Computed values

compound; space group; system; method; remark; surface energy γ [J/m^2]
Y2ScAlO6; R-3; (11-20) slab, d_slab = 10.9 Å; DFT-r2SCAN; -; 1.31
Ti2IrGe2; C2/m; (001) slab, d_slab = 8.4 Å; DFT-r2SCAN; -; 1.38
TiIrZn2; F-43m; (110) slab, d_slab = 10.8 Å; DFT-HSE06; doubtful: it includes the strain energy of another functional's geometry; 1.68
GaAl2C; P63/mmc; (10-10) slab, d_slab = 5.3 Å; GAM; doubtful: it includes the strain energy of another functional's geometry; 1.46